{"compound": "Na2O2", "space_group": "P-62m", "system": "element: Na, temperature: 600, vacancies: 2", "method": "PET-MAD, by classical dynamics", "Arrhenius activation energy of sodium diffusivity with 2% of sodium sites unoccupied from MD simulations using a foundation potential [eV]": 0.73}